* bare Pnma-NiSi(010) (shortest cell edge along b), surface Si atom (bonded to 4 Ni and Si, and to Se of the adsorbate; 0.1 Å above the adsorbate-free surface's top heavy atom) beside reacted H2Se (split into Se (on Ni and Si) and 2 × H (on Si)), areal coverage of 0.89 per square nanometer: r²SCAN ΔSCF on r²SCAN+rVV10 geometries (remark: its lab check passed, but had no case like this; the thin slab distorts; the surface is metastable, as it has a lower form; other products may be lower) E_B(Si 2p3/2) (E_F = 0, calibrated to one experimental line) 99.58 eV, Si 2p3/2 BE shift from the substrate signal 0.02 eV, Si 2p3/2 XPS shift due to initial-state effects, measured from the substrate's own peak 0.09 eV, Si 2p3/2 final-state shift vs. the substrate line -0.07 eV
* Si(100)-(2×1) slab with one OH at the same end of every dimer in a row and one H at the opposite end, surface Si atom (bonded to O and 2 Si, and to F of the adsorbate; 1.5 Å below the adsorbate-free surface's top heavy atom) beside reacted F2 (split into 2 × F (on Si)), areal coverage of 0.85 per square nanometer: HSE06 ΔSCF on r²SCAN+rVV10 geometries (remark: other products may be lower) binding energy E_b of the silicon 2p3/2 level with respect to the vacuum level of the surface without adsorbates (calibrated to one measured line) 105.63 eV, Si 2p3/2 BE shift from the substrate signal 1.95 eV
* α-cristobalite SiO2 (101) with silanol number α_OH = 4.9 nm⁻² (single silanols), Si atom (in C4H12N2Si; bonded to 2 N, and to O of the surface) of the adsorbed product of the step O-SiH(NMe2)2* + H → O-Si(NMe2)2* + H2 (earlier: SiH(NMe2)3 binds at O-H and loses NMe2 as HNMe2), areal coverage of 0.61 per square nanometer: HSE06 ΔSCF on r²SCAN+rVV10 geometries (remark: its lab check passed, but had no case like this; the product may have lower forms) binding energy E_b of the silicon 2p3/2 level with respect to the vacuum level of the surface without adsorbates (calibrated to one measured line) 107.04 eV, Si 2p3/2 BE shift from the substrate signal -1.65 eV
* bare β-Si3N4(0001), surface Si atom (bonded to 3 N, and to P of the adsorbate; 0.3 Å below the adsorbate-free surface's top heavy atom) beside intact adsorbed PH3, coverage 0.67 per nm²: HSE06 ΔSCF on r²SCAN+rVV10 geometries (remark: its lab check passed, but had no case like this; the surface is metastable, as it has a lower form; at best metastable, as a reacted form is lower) binding energy E_b of the silicon 2p3/2 level with respect to the vacuum level of the surface without adsorbates (calibrated to one measured line) 106.80 eV, Si 2p3/2 BE shift from the substrate signal -0.01 eV